Calculated properties

With PBEsol, we obtain for ordered W0.5Mo0.5Si2 (100) (C2/m, No. 12) (d_slab = 3.9 Å) a work function φ of 4.46 eV. With PBE, we obtain for the (100) surface of rutile WO2 (P42/mnm) (10.0 Å film) a work function φ of 5.90 eV. Experimentally, WO2 (P21/c) has a work function of 4.95 eV. Calculations on AgCa (001) (Cmcm, No. 63) (d_slab = 4.7 Å) with PBE yield a work function φ of 3.19 eV. Calculations on Ti4CN (100) (I-4m2, No. 119) (d_slab = 8.3 Å) with vdW-DF-cx yield a work function φ of 3.11 eV. With PBEsol, we obtain for MoPt2-type Pt2V (001) (d_slab = 4.2 Å) a work function φ of 5.58 eV. Calculations on the (110) surface of CoCuAl (I4mm) (4.0 Å film) with WC yield a work function φ of 4.42 eV. Calculations on Cu5Ni2 (100) (C2/m, No. 12) (d_slab = 8.2 Å) with PBEsol yield a work function φ of 4.68 eV. Calculations on the (10-10) surface of SiC (P63/mmc) (7.4 Å film) with PBE+D3 yield a work function φ of 6.02 eV. In experiments on SiC (hexagonal, P63mc), the work function is 4.4 eV (300 K). With PW91, we obtain for Al5Cd2 (100) (I4/mmm, No. 139) (d_slab = 4.4 Å) a work function φ of 4.01 eV. With rev-vdW-DF2, we obtain for an atomically thin sheet of 4Hb-TaSe2 (2-layer stack) (remark: doubtful) a work function φ of 5.60 eV. With optB86b-vdW, we obtain for an atomically thin sheet of 1T-TiSe2 (4-layer stack) a work function φ of 5.51 eV. With optB88-vdW, we obtain for ZnCuAgPt (110) (Pmm2, No. 25) (d_slab = 11.2 Å) (remark: doubtful: the k-mesh, or the interpolation on it, may be too coarse) a work function φ of 5.15 eV.